Crystal, Symmetry, Method, Remark, Mixing energy relative to MgBi2O4 and MgAs2O4 in the C2/m structure [meV per atom]
MgBiAsO4, "Cm, No. 8", HSE06, doubtful: it includes the strain energy of another functional's geometry, 38.83